Calculated properties

formula, symmetry, functional, mean interband ε″ (800–2500 nm)
SrCaZn₂, P4/mmm, DFT-r2SCAN, 24
Zr2NiGa3, Cm, DFT-r2SCAN, 32
BaZnSi, P6₃/mmc, DFT-r2SCAN, 12
Nb₃WMo₄, P4/mmm, DFT-r2SCAN, 31
Mg₃Rh₄Ga, P4/mmm, DFT-r2SCAN, 18
BaRh6Ge3Si, P-6m2, DFT-r2SCAN, 35
Au₈Al, I4/mmm, DFT-r2SCAN, 28
Li₂Mn₂As₂H, I4/mmm, DFT-r2SCAN, 10
CuAgAu₄Zn₂, R3̄m, DFT-r2SCAN, 24
TaNi₂Pt, Cmcm, DFT-r2SCAN, 31
Hf4Ru3Zn, Pmmm, DFT-r2SCAN, 27
Sc₅Rh₄Ag, P4/mmm, DFT-r2SCAN, 40
YBiTe, P4/nmm, r2SCAN+rVV10, 11
Ba4AgP, P4/mmm, DFT-r2SCAN, 15
Ti₂Rh₃Zn₂, C2/m, DFT-r2SCAN, 29
BaCu₂P₂, I4/mmm, DFT-r2SCAN, 9.3
Y₆PdSi₂, P6̄2m, DFT-r2SCAN, 31
Y2MgZrN, P4/mmm, DFT-r2SCAN, 19
ThCu₂Sn₂, P4/nmm, DFT-r2SCAN, 40
ScHf₃Ni₁₂, P4/mmm, DFT-r2SCAN, 15
Hf2GaBi3, P-4m2, DFT-r2SCAN, 27
La₂MgPd₃P₄, P4̄m2, DFT-r2SCAN, 21
V2NiB2, P4/mbm, DFT-r2SCAN, 35
Zr₂Ni₂Si₃, Cmcm, DFT-r2SCAN, 35
ScGa₃, P6₃/mmc, DFT-r2SCAN, 49
Ti2NbZn2, P-1, DFT-r2SCAN, 45
CeMg₂Si₂, P4/mmm, DFT-r2SCAN, 37
LiPb₂PdO₆, P2₁/c, DFT-r2SCAN, 4.5
MgIr3Al2, Cmmm, DFT-r2SCAN, 13
SrAgGe, Imm2, DFT-r2SCAN, 10
TaPtS₅, Cmcm, r2SCAN+rVV10, 15
NiRhAu₂, P4mm, DFT-r2SCAN, 55